{"compound": "InGaAs2", "space_group": "P3m1", "system": "-1.5% biaxial strain in the (0001) plane, other dimensions held", "method": "DFT (PBEsol)", "energy relative to the unstrained cell [meV/atom]": 5.395, "mean in-plane stress, positive in tension [GPa]": -2.307}
{"compound": "NbWV₂O₈", "space_group": "No. 35", "system": "-2.4% isotropic strain within the (100) plane", "method": "SevenNet-0 (machine-learned potential)", "remark": "doubtful: it relaxed to a cell whose proportions differ from the given one's by over 8%", "energy relative to the unstrained cell [meV/atom]": 18.92, "mean in-plane stress, positive in tension [GPa]": -11.55}
{"compound": "Ba6SiGeO10", "space_group": "I-42m", "system": "+0.5% biaxial strain in the (110) plane", "method": "rigid-ion Morse (force field)", "energy relative to the unstrained cell [meV/atom]": 0.328, "mean in-plane stress, positive in tension [GPa]": 0.605}
{"compound": "GeSi₂", "space_group": "No. 119", "system": "ε_[001] = -2%, uniaxial", "method": "Tersoff (force field)", "energy relative to the unstrained cell [meV/atom]": 2.649, "uniaxial stress, positive in tension [GPa]": -2.006}
{"compound": "InAlO₃", "space_group": "No. 161", "system": "(0001) plane strained biaxially by +2%, remaining dimensions unchanged", "method": "DFT (PBEsol)", "energy relative to the unstrained cell [meV/atom]": 12.28, "mean in-plane stress, positive in tension [GPa]": 9.681}
{"compound": "Cu₃VO₄", "space_group": "No. 121", "system": "ε_[100] = +3%, uniaxial", "method": "MACE-MPA-0 (machine-learned potential)", "energy relative to the unstrained cell [meV/atom]": 1.938, "uniaxial stress, positive in tension [GPa]": 1.689}
{"compound": "Ga3AlO6", "space_group": "Cm", "system": "-0.75% uniaxial strain along [001]", "method": "MACE-MPA-0 (machine-learned potential)", "energy relative to the unstrained cell [meV/atom]": 0.429, "uniaxial stress, positive in tension [GPa]": -1.720}
{"compound": "ZnIn2Te4", "space_group": "I-4", "system": "-1.6% biaxial strain in the (001) plane", "method": "PBE+D3", "energy relative to the unstrained cell [meV/atom]": 2.441, "mean in-plane stress, positive in tension [GPa]": -0.751}
{"compound": "TaWCN", "space_group": "No. 25", "system": "+2% isotropic strain within the (001) plane", "method": "MACE-MPA-0 (machine-learned potential)", "energy relative to the unstrained cell [meV/atom]": 15.85, "mean in-plane stress, positive in tension [GPa]": 11.68}
{"compound": "Ta₄SeTe", "system": "freestanding sheet, uniaxially strained in-plane by +1.5%, normal to a shortest lattice vector", "method": "DFT (PBE)", "energy relative to the unstrained cell [meV/atom]": 1.716, "uniaxial stress, positive in tension [N/m]": 2.037}
{"compound": "Ca2Sc2CAs2", "space_group": "P-6m2", "system": "+1.2% uniaxial strain along [0001]", "method": "PET-MAD-S 1.6 (machine-learned potential)", "energy relative to the unstrained cell [meV/atom]": 1.247, "uniaxial stress, positive in tension [GPa]": 1.377}
{"compound": "RuNi₃", "space_group": "No. 59", "system": "+3.38% [001]/[100] shear strain", "method": "CHGNet 0.3.0 (machine-learned potential)", "energy relative to the unstrained cell [meV/atom]": 1.986, "shear stress [GPa]": 1.693}
{"compound": "zinc-blende GaN", "space_group": "No. 216", "system": "+2.4% [001] uniaxial strain, lateral dimensions fixed", "method": "PET-OMAD-S (machine-learned potential)", "energy relative to the unstrained cell [meV/atom]": 5.219, "uniaxial stress, positive in tension [GPa]": 6.094}
{"compound": "BiSbI₆", "system": "freestanding sheet, biaxial strain ε∥ = -0.8%", "method": "SevenNet-l3i5+D3(BJ) (machine-learned potential)", "energy relative to the unstrained cell [meV/atom]": 0.490, "mean in-plane stress, positive in tension [N/m]": -0.167}
{"compound": "Mg₂ZnO₃", "space_group": "No. 12", "system": "-2% isotropic strain within the (001) plane", "method": "DFT (PBEsol)", "energy relative to the unstrained cell [meV/atom]": 8.577, "mean in-plane stress, positive in tension [GPa]": -7.264}
{"compound": "Cd₂SiMoO₇", "space_group": "No. 8", "system": "ε_[010] = -2%, uniaxial", "method": "DFT (PBEsol)", "energy relative to the unstrained cell [meV/atom]": 0.998, "uniaxial stress, positive in tension [GPa]": -0.966}
{"compound": "ZrTiS₂Se₂", "system": "freestanding sheet, uniaxial ε = +2% along the shortest lattice translation", "method": "GFN1-xTB (tight binding)", "energy relative to the unstrained cell [meV/atom]": 2.246, "uniaxial stress, positive in tension [N/m]": 0.888}
{"compound": "TiSi2O6", "space_group": "C222", "system": "-1% biaxial strain in the (001) plane", "method": "DFT (PBEsol)", "energy relative to the unstrained cell [meV/atom]": 0.992, "mean in-plane stress, positive in tension [GPa]": -1.004}
{"compound": "Cu4In3AlO8", "space_group": "P2/m", "system": "-0.5% uniaxial strain along [001]", "method": "DFT (PBEsol)", "energy relative to the unstrained cell [meV/atom]": 0.244, "uniaxial stress, positive in tension [GPa]": -1.164}
{"compound": "WMoO₆", "system": "freestanding sheet, biaxial strain ε∥ = +0.8%", "method": "PET-MAD-S 1.6 (machine-learned potential)", "energy relative to the unstrained cell [meV/atom]": 1.954, "mean in-plane stress, positive in tension [N/m]": 2.226}
{"compound": "Mo₂SeTe₃", "space_group": "No. 44", "system": "(010) plane strained biaxially by +2%, remaining dimensions unchanged", "method": "DFT-LDA", "energy relative to the unstrained cell [meV/atom]": 10.46, "mean in-plane stress, positive in tension [GPa]": 3.422}
{"compound": "SiO₂", "space_group": "No. 182", "system": "+1.2% isotropic strain within the (0001) plane", "method": "DFT (PBEsol)", "energy relative to the unstrained cell [meV/atom]": 0.664, "mean in-plane stress, positive in tension [GPa]": 0.634}
{"compound": "HfSnSe₂Te₂", "space_group": "No. 6", "system": "(100) plane strained biaxially by +2.4%, remaining dimensions unchanged", "method": "r²SCAN+D3(BJ)", "energy relative to the unstrained cell [meV/atom]": 11.32, "mean in-plane stress, positive in tension [GPa]": 2.428}
{"compound": "NaLiCo2O4", "space_group": "Pmm2", "system": "-2.4% uniaxial strain along [001], other dimensions held", "method": "DFT (PBEsol)", "energy relative to the unstrained cell [meV/atom]": 1.767, "uniaxial stress, positive in tension [GPa]": -1.960}
{"compound": "O3-NaCoO₂", "space_group": "No. 166", "system": "ε_[11̄00] = +2%, uniaxial", "method": "WC", "energy relative to the unstrained cell [meV/atom]": 3.092, "uniaxial stress, positive in tension [GPa]": 5.364}
{"compound": "δ-GaSe", "space_group": "No. 186", "system": "-1.2% isotropic strain within the (0001) plane", "method": "PBE+D3(BJ)", "energy relative to the unstrained cell [meV/atom]": 2.523, "mean in-plane stress, positive in tension [GPa]": -1.403}
{"compound": "In₂PAs", "space_group": "No. 8", "system": "ε_[100] = +1%, uniaxial", "method": "DFT-LDA", "energy relative to the unstrained cell [meV/atom]": 0.674, "uniaxial stress, positive in tension [GPa]": 0.833}
{"compound": "Cs₂MnS₂", "space_group": "No. 72", "system": "+1.5% [001] uniaxial strain, lateral dimensions fixed", "method": "PET-OMat-S+D3(BJ) (machine-learned potential)", "energy relative to the unstrained cell [meV/atom]": 1.044, "uniaxial stress, positive in tension [GPa]": 0.673}
{"compound": "chalcopyrite CuAlS₂", "system": "ε_[001] = -2%, uniaxial", "method": "DFT (PBE)", "energy relative to the unstrained cell [meV/atom]": 1.434, "uniaxial stress, positive in tension [GPa]": -1.157}
{"compound": "CoNiSi₂", "space_group": "No. 25", "system": "+1.5% [001]/[010] shear strain", "method": "PET-OMat-S (machine-learned potential)", "energy relative to the unstrained cell [meV/atom]": 1.010, "shear stress [GPa]": 1.897}
{"compound": "Mo₂S₃Se", "space_group": "No. 156", "system": "+3% [11̄00] uniaxial strain, lateral dimensions fixed", "method": "rSCAN", "remark": "doubtful: it includes the strain energy of another functional's geometry", "energy relative to the unstrained cell [meV/atom]": -0.822}
{"compound": "MgNb2O6", "space_group": "P-421m", "system": "+2.25% uniaxial strain along [110]", "method": "DFT (PBE)", "energy relative to the unstrained cell [meV/atom]": 5.586, "uniaxial stress, positive in tension [GPa]": 6.967}